Calculations on La2ZnPdO6 (space group R-3, No. 148) with r2SCAN yield a mean electron effective mass of 1.42 electron masses. With r2SCAN, we obtain for TaNS (space group C2/m, No. 12) a mean electron effective mass of 1.27 electron masses. With HLE16, we obtain for Mg2Pb2SeTe3 (space group P-4m2, No. 115) a mean electron effective mass of 1.25 electron masses. With PBEsol, we obtain for Cu3ScAl2O6 (space group C2/m, No. 12) a mean electron effective mass of 0.67 electron masses.